Within LAK on r2SCAN geometries, the 48 Ga atoms in indium gallium oxide (amorphous, 1 In per 2 Ga) (defect-free, quenched sample 8) (remark: such values missed their lab check; a learned potential made the glass) is found to have a mean size of the quadrupole coupling C_Q of ⁷¹Ga (over all) of 16.9 MHz, a mean size of the quadrupole coupling C_Q of ⁷¹Ga (over the 31 bonded to 4 O) of 16.2 MHz and a mean size of the quadrupole coupling C_Q of ⁷¹Ga (over the 15 bonded to 5 O) of 19.0 MHz.